Computed values

r²SCAN+rVV10 gives tetragonal BeZnSe2 in I-42d a density of 4.92 g/cm³, an energy above competing phases of 8 meV/atom and a cohesive energy of 3.61 eV/atom. DFT (r2SCAN) predicts that orthorhombic HfY2O5 in Cmcm has a magnetic moment of 0.0 μB per atom. DFT (r2SCAN) predicts that trigonal Hf2Sc2C3Cl2 in P-3m1 has a magnetic moment of 0.0 μB per atom. phonons alone in PBEsol, at 300 K predicts that hexagonal Cr9C7N2 in P-6m2 has a mean free path of electrons at 300 K of 24.5 nm.